{"formula": "reaction of F⁻ with the Si(SiH3)3–Br cluster model of halogen-etched Si that breaks the Si–Br bond in water", "case": "6 further explicit waters, etchant at 1 mol/L, associative path", "xc": "ωB97M-V/SMD//B3LYP-D4", "remark": "this method missed its lab check; no saddle was found, so a constrained structure stands in for it", "electronic energy ΔE of the first TS (formation of the silicon-fluorine bond) with the isolated reactants as zero [kJ mol⁻¹]": -33.3, "ΔE(TS2, Si–Br cleavage) relative to separated reactants [kJ mol⁻¹]": -95.0}
{"formula": "Ru substituting for Mo at the (112)[1-10] symmetric tilt grain boundary in C11b MoSi2", "case": "one solute atom per 0.82 nm²", "xc": "RPBE", "remark": "not checked against measurements", "min E_seg vs. substitutional solute in bulk MoSi2 (E_seg < 0: segregation favored) [eV]": -0.31}
{"formula": "cleavage of AlI3* into AlI2* and I* on the (110) face of Al/Ni-terminated NiAl predosed with 2.4 acac per square nanometre", "case": "1.64 nm² cell, acac: acetylacetonate", "xc": "harmonic transition-state theory on r2SCAN+rVV10//rev-vdW-DF2", "remark": "the same calculation in rev-vdW-DF2 missed its lab check on clean surfaces' barriers; the saddle has no imaginary mode on a rigid slab; DFT didn't follow the whole path; may be too fast, as any rise to the separated fragments isn't counted", "log10(s_r) at 300 °C, with s_r the reactive sticking coefficient without blocking by the layer": 0.0}
{"formula": "amorphous In2O3", "case": "In atom (bonded to 5 O at 2.07 to 2.32 Å), defect-free, quenched sample 5", "xc": "HSE06 on r2SCAN geometries", "remark": "such values missed their lab check, which had only other elements; a learned potential made the glass; the sign means little, as η is near 1", "¹¹⁵In nuclear quadrupole coupling constant (C_Q) [MHz]": 103}
{"formula": "monoclinic hafnium oxide", "sg": "P21/c", "case": "zirconium–copper complex (Zr_Hf–Cu_i), charge 0, spin 1/2, about C1 symmetry, nucleus: Hf with 7 O at 2.04 to 2.28 Å, 3.45 Å from the atom with the most spin", "xc": "HSE06", "remark": "hardly checked against measurements for such a metal; this charge is never the stable one; the isotropic part lacks core polarization", "isotropic hyperfine coupling constant of ¹⁷⁷Hf [MHz]": 38.4, "axial part (A∥ − A_iso)/2 of the ¹⁷⁷Hf hyperfine tensor [MHz]": 1.11}
{"formula": "vapor-phase ligand metathesis of ZrH3Cl with AlH3 giving ZrH4 and AlH2Cl", "xc": "collision-limit rate theory on PW6B95-D3(BJ)//ωB97X-D3(BJ)", "remark": "not checked against measurements; no saddle was found, and the real rate may be far lower; the pair may be trapped as a complex", "upper bound on log10(k_∞/cm³ molecule⁻¹ s⁻¹) at 100 °C": -18.2, "upper bound on log10(k_∞/cm³ molecule⁻¹ s⁻¹) at 200 °C": -16.3, "upper bound on log10(k_∞/cm³ molecule⁻¹ s⁻¹) at 300 °C": -15.1, "upper bound on log10(k_∞/cm³ molecule⁻¹ s⁻¹) at 400 °C": -14.2}
{"formula": "wurtzite aluminum nitride", "case": "sulfur–zirconium complex (S_N–Zr_Al), in its lowest form at each charge", "xc": "HSE06", "remark": "a charge isn't stable at this strain; not checked against measurements", "E_f(strained) − E_f(unstrained) for q = -1 at E_F = E_VBM, hydrostatic ΔV/V_0 = +1.5% [meV]": -447, "formation enthalpy change of the defect in charge state -1 with +2% equibiaxial strain in the (001) plane, Fermi energy at the valence-band edge [meV]": -1017}
{"formula": "InGaZnO4:Ta (R3m) at a doping concentration of 4.9×10²⁰ cm⁻³ (4% of Ga replaced)", "case": "crystal with Ga and Zn in separate layers, periodic array of neutral dopants, at the undoped r2SCAN lattice, site symmetry 3m", "xc": "r²SCAN", "remark": "not checked against measurements", "avg. NN bond length at the Ta atom [Å]": 1.927, "shortest Ta nearest-neighbor distance [Å]": 1.893, "longest Ta nearest-neighbor bond length [Å]": 1.988, "displacement of the Ta atom from its ideal lattice site [Å]": 0.00, "average distance from the original host atom to its nearest neighbors before substitution [Å]": 1.932}
{"formula": "aqueous cleavage of the Ga-N bond of [Ga(OH)3-NH2]⁻ (a cluster model of GaN in an alkali) by F⁻", "case": "3 further explicit waters, etchant at 1 mol/L, a path on which the metal first binds the new group", "xc": "ωB97M-V/SMD//B3LYP-D4", "remark": "this method missed its lab check; the change with temperature is unreliable; continuum solvation is poor at so high a charge; the metal has fewer neighbors than in many solids, so may react far more easily than its film; the metal may hold too few waters; ωB97M-V's barriers on metals are below measured ones", "activation free energy at 80 °C (largest rise from the reactants or any earlier minimum) [kJ mol⁻¹]": 52.3, "base-10 logarithm of the per-bond Eyring rate in s⁻¹ at 80 °C and an etchant concentration of 1 mol L⁻¹": 5.1}
{"formula": "bare Co(0001)", "case": "ordered monolayer of the carboxylic acid C7H5F9O2 (R-COOH → RCOO* + ½ H2, R = 1H,1H,2H,2H-perfluorohexyl), 3.81 molecules per nm², 2 per cell", "xc": "r2SCAN+rVV10 on rev-vdW-DF2 geometries", "remark": "not checked against measurements; uncertain by about 0.2 μB", "FM slab spin moment difference, coated minus uncoated [μB per molecule]": 0.4}
{"formula": "a-In-Ga-O (cation ratio In:Ga = 1:2)", "case": "Ga atom (neighbours O at 1.93, 1.96, 2.04 and 2.08 Å; H at 1.57 Å; nearest metal Ga at 2.98 Å; 1.57 Å from the defect) at an O vacancy holding two H (charge +2; as one H on metal and a hydroxyl; the missing O was bonded to 3 Ga; nearest metals Ga at 1.8 Å, Ga at 2.3 Å, Ga at 2.7 Å, Ga at 3.0 Å and Ga at 3.0 Å)", "xc": "HSE06 on r2SCAN geometries", "remark": "such values missed their lab check; a learned potential made the glass", "NQCC C_Q for Ga-71 [MHz]": -28.6, "asymmetry parameter η of the electric field gradient tensor": 0.44}
{"formula": "a-Ga-Zn-O (cation ratio Ga:Zn = 1:1)", "case": "Ga atom (neighbours O at 1.82, 1.83 and 1.88 Å; H at 1.63 Å; nearest metal Ga at 3.03 Å; 1.63 Å from the defect) at an O vacancy holding one H (charge -1; as H on metal; the missing O was bonded to 1 Ga and 2 Zn; nearest metals Ga at 1.7 Å, Zn at 2.0 Å, Zn at 2.3 Å, Zn at 2.8 Å and Ga at 3.6 Å)", "xc": "r2SCAN ΔSCF", "remark": "not checked against measurements; a learned potential made the glass; it may ionize in a larger cell; metals trap two of the electrons; without the cell's charged background, about 0.2 eV higher per unit of positive charge", "Ga 2p core-level binding energy shift relative to the Ga average in the defect-free film [eV]": 0.24}
{"formula": "α-cristobalite SiO2(101) with 4.9 single silanols per nm²", "case": "reaction O-H* + In(acac)3 → O-In(acac)2* + Hacac (first ligand exchange), 1.63 nm² cell", "xc": "rev-vdW-DF2//r2SCAN+rVV10", "remark": "not checked against measurements", "adsorption energy E_ads of the reactant (negative = exothermic) [eV]": -1.40, "E_rxn (non-interacting reactants to non-interacting products) [eV]": -0.55, "overall reaction energy at the most favourable site found (isolated reactants → isolated products) [eV]": -0.81, "net energy change for adsorption plus surface reaction, starting from separated reactants and excluding product desorption [eV]": -1.31, "desorption energy of the gas-phase product [eV]": 0.75}
{"formula": "diamond cubic Si", "sg": "Fd-3m", "case": "B on Si's site next to S on Si's site, in its lowest form at each charge", "xc": "r²SCAN", "relaxation volume of the defect with charge +1, electron chemical potential at the VBM [Å³]": -11.3, "relaxation volume for q = +1, E_F at the CBM [Å³]": -14.1, "formation energy shift per percent of tensile biaxial (001) strain, q = +1, at E_F = E_V [meV/%]": 86, "dE_f/dε for uniaxial stress ∥ [110] (ε > 0 in tension, q = +1, E_F = E_VBM, min. over orientations) [meV/%]": 1, "formation energy change per unit tensile strain under [110] uniaxial stress, highest value over orientations, q = +1, E_F at the valence band maximum [meV/%]": 79}
{"formula": "self-trapped holes (a peroxide at charge +2) in amorphous Ga-Zn oxide (Ga:Zn = 5:1)", "case": "Fermi level at the conduction band minimum, against the perfect film", "xc": "HSE06", "remark": "a learned potential made the glass; not checked against measurements, and a related check on crystals missed", "formation-energy standard deviation over sites, Fermi level set at the VBM, charge +2 [eV]": 0.23}
{"formula": "isolated Si adatom on Al(110)", "xc": "r2SCAN+rVV10", "remark": "not checked against measurements", "adatom adsorption energy, E_ads = E(slab+atom) − E(slab) − E(atom) [eV]": -4.995}
{"formula": "the reaction Ru(Me-amd)2(CO)2(g) → Ru(s) + 2 C2H4(g) + 4 HCN(g) + 2 CO(g) + 3 H2(g)", "case": "Me-amd: N,N'-dimethylacetamidinate", "xc": "optB88-vdW//rev-vdW-DF2", "remark": "this method missed its lab check, putting depositions too far uphill", "reaction Gibbs energy at 300 °C with all gaseous species at partial pressures of 1 bar [eV]": 0.04}
{"formula": "wet-etch step in which water, helped by H3PO4, breaks the Si-Si bond of Si(OH)2-Si on an edge of a ten-atom silicon cluster terminated by H (cluster model of the (100) Si face)", "case": "3 further explicit waters, etchant at 1 mol/L, associative path", "xc": "r2SCAN-D4/SMD//B3LYP-D4", "remark": "this method missed its lab check", "activation free energy at 25 °C (largest rise from the reactants or any earlier minimum) [kJ mol⁻¹]": 76.3, "base-10 logarithm of the per-bond Eyring rate in s⁻¹ at 25 °C and an etchant concentration of 1 mol L⁻¹": -0.6}
{"formula": "a Ga vacancy near the interface of Al2SiO5 on GaN(0001)", "case": "3.5 Å into the GaN from interface 1, the Ga face, (0001), of GaN against Al2SiO5", "xc": "r²SCAN", "remark": "one site in one model; the defect moves or rebonds away from this site; includes a wider rearrangement of the stack; an unsure charge correction; the same calculation in HSE06 missed its lab check", "thermodynamic charge-state transition energy (+4/+3) from the valence band top of GaN [eV]": 0.22}
{"formula": "Rh on one Si site 5.4 Å below the Si-terminated C49-TiSi2(021) surface", "case": "axes a < c < b", "xc": "RPBE on rescaled rev-vdW-DF2 geometries", "remark": "the same calculation in rev-vdW-DF2 missed its lab check on pure metals; the real surface would probably be partly covered by its own adatoms", "energy to replace one silicon atom with rhodium using the elemental solids as reservoirs [eV]": 0.56}
{"formula": "Ge(111), with one H on each top Ge atom, after adsorbing 4.8 HCl per nm²", "case": "1.25 nm² cell", "xc": "r2SCAN+rVV10", "remark": "a rebuilt layer, which a real surface needn't reach; this method missed its lab check on level shifts", "E_HOMO of the slab's top half (vs. vacuum level) [eV]": -5.59, "conduction band minimum of the slab's upper half relative to vacuum [eV]": -4.39}
{"formula": "one S atom on free-standing monolayer 1H-WS2 with one S vacancy in the upper face", "xc": "HSE06-D3(BJ) on r2SCAN+rVV10 geometries", "remark": "barely checked against measurements", "binding energy E_b at the lowest-energy site (with respect to the isolated atom, positive for binding) [eV]": 6.59, "deepest-site energy referenced to an adatom on the defect-free sheet [eV]": -4.66}
{"formula": "porous organosilicate glass (SiCOH) with two methyl groups to three Si (modelled as Si27C18O45H54)", "case": "reaction Si-CH3 + CH3OH → Si-OCH3 + CH4 of one molecule with one Si-CH3 bond, at one 1.84 Å bond picked for a low transition state, with the attacked Si bonded to 3 O and 1 C, and the leaving C to 3 H and 1 Si at angles of 110°, 111° and 111° to the bond", "xc": "r2SCAN on r2SCAN+rVV10 geometries", "remark": "barely checked against measurements; the glass is a bond-switching model; probably about 0.2 eV too low, to judge by coupled cluster on molecules", "E_TS (vs. free gas + empty glass) [eV]": 1.73, "energy barrier relative to the most stable pre-reaction complex at the bond [eV]": 2.03}
{"formula": "clean α-Al2O3(0001) surface", "case": "band of the C-H stretch of CH3 bonded to Si (the lower in wavenumber of 2 such; one mode per cell) at the reacting site after the step SiMe3Cl → SiMe3* + Cl*, 1.4 nm² cell", "xc": "rev-vdW-DF2", "remark": "such values missed their lab check in r2SCAN+rVV10; other bonds also changed, which the equation doesn't show; the product may have lower forms", "wave number (harmonic) [cm-1]": 2768}
{"formula": "m-zirconia", "case": "tantalum–yttrium complex (Ta_Zr–Y_Zr), charge -1, spin 1/2, about C1 symmetry, nucleus: Zr with 7 O at 2.05 to 2.28 Å, 3.43 Å from the atom with the most spin", "xc": "DD-PBE0 on HSE06 geometries", "remark": "hardly checked against measurements for such a metal; the isotropic part is numerically unsure by about 3 MHz; the isotropic part lacks core polarization", "⁹¹Zr isotropic hyperfine coupling constant [MHz]": -12.3}
{"formula": "chlorine-modified monolayer MoS2 with 2.9 Cl per nm²", "case": "recoil ejection of MoCl3 from the surface, kick along the outward normal to the group MoCl3 as a whole, which has 2 Mo-S bonds to the surface and whose Mo lies 2.06 Å below the highest atom, 1.40 nm² cell at 0 K, one trajectory after a recoil of 1.534 eV, the departing fragment being the kicked atoms with any ligands that hung on them, less any that have broken away", "xc": "r2SCAN molecular dynamics", "F_restore on the departing fragment, t = 45.73 fs [eV/Å]": 1.66, "F_restore on the departing fragment, t = 117.92 fs [eV/Å]": 1.28, "F_restore on the departing fragment, t = 245.32 fs [eV/Å]": -0.39}
{"formula": "wurtzite zinc oxide", "sg": "P63mc", "case": "gold atom occupying a zinc lattice site (Au_Zn), net spin 1 μB at charge +2 and 0 μB at charge +1", "xc": "DD-r2SCAN", "remark": "such barriers missed their lab check, and real ones can be far lower", "height of the crossing point above the initial-state minimum in the configuration coordinate diagram, electron capture at q = +2 [eV]": 1.40, "Marcus electron-capture barrier, q = +2 [eV]": 1.75, "classical thermal barrier for hole capture from the 1D configuration-coordinate model, starting charge state +1 [eV]": 0.01, "Marcus-theory energy barrier to hole capture, initial charge +1 [eV]": 0.01}
{"formula": "β-Si3N4(0001) with 6.0 NH2 and 6.0 NH per nm²", "case": "surface N atom (bonded to 2 H and Si, and to Ni of the adsorbate; 0.1 Å below the adsorbate-free surface's top heavy atom; one of 2 alike) beside the adsorbed product of the step N-H* + NiCp2 → N-Ni(C5H5)* + CpH, coverage 0.67 per nm²", "xc": "r2SCAN ΔSCF on r2SCAN+rVV10 geometries", "remark": "its lab check passed, but had no case like this; the product may have lower forms", "N 1s core ionization energy (relative to the vacuum level of the surface with no adsorbate, calibrated using one experimental peak) [eV]": 402.61, "N 1s BE shift from the substrate signal [eV]": 2.19, "N 1s XPS shift due to initial-state effects, measured from the substrate's own peak [eV]": 1.71, "final-state (screening) contribution to the N 1s binding energy shift from the substrate line [eV]": 0.48}
{"formula": "amorphous In-Ga-Zn-O (In:Ga:Zn = 1:1:2)", "case": "O atom (bonded to 2 In and 1 Zn; 3.92 Å from the defect) at interstitial H (charge -1; as a hydroxyl; nearest metals Zn at 2.5 Å, Zn at 2.5 Å, Zn at 2.7 Å, Ga at 2.8 Å and In at 3.1 Å)", "xc": "r²SCAN", "remark": "not checked against measurements; a learned potential made the glass; it may ionize in a larger cell; metals trap two of the electrons, and in HSE06 such forms are almost never as stable as charge +1; includes a lasting rearrangement of the glass; without the cell's charged background, about 0.2 eV higher per unit of positive charge; with the core hole its sign may differ", "initial-state chemical shift of the O 1s binding energy from its mean in the defect-free film [eV]": -0.58, "ΔE_B(O 1s, initial state) with respect to the same site in the defect-free cell [eV]": 0.01}
{"formula": "a-Ga-Zn-O (cation ratio Ga:Zn = 2:1)", "case": "24 Zn atoms, defect-free, quenched sample 6", "xc": "r²SCAN", "remark": "such values missed their lab check; a learned potential made the glass", "mean absolute ⁶⁷Zn quadrupolar coupling constant C_Q over all sites [MHz]": 24.8, "mean absolute ⁶⁷Zn quadrupolar coupling constant C_Q over the 20 sites coordinated by 4 O atoms [MHz]": 23.3, "mean absolute ⁶⁷Zn quadrupolar coupling constant C_Q over the 3 sites coordinated by 5 O atoms [MHz]": 23.5}
{"formula": "aqueous conversion of [Zr(C2H4NO2)2(OH)3]⁻ (pentagonal bipyramidal, singlet, ligand bound by 2 amine N and 2 carboxyl O) to [Zr(C2H4NO2)2(OH)3(H2O)]⁻ (dodecahedral, singlet, ligand bound by 2 amine N and 2 carboxyl O)", "case": "balanced by liquid water; ligand, in any protonation state: glycinate", "xc": "LC-ωPBE-D3(BJ)/SMD//B3LYP-D4 with no outer waters", "remark": "not checked against measurements", "standard free energy change ΔG° at 25 °C [kJ mol⁻¹]": 35.6}
{"formula": "rutile GeO2", "sg": "P42/mnm", "case": "Sc on Ge's site", "xc": "DD-RSH-CAM", "remark": "a charge may not be stable; this method missed its lab check on levels", "ZPL position for electron capture by a center of charge 0 [eV]": 3.77, "relaxation energy for electron capture in charge state 0 [eV]": 1.54, "mean phonon energy ħω for electron capture at q = 0 [meV]": 62, "lower bound on the Huang–Rhys factor S for electron capture in charge state 0": 25.0, "classical ΔE_b for nonradiative electron capture at charge 0 [eV]": 0.81, "photoluminescence peak energy for radiative recombination of a conduction-band electron with the defect in charge state 0 [eV]": 2.23}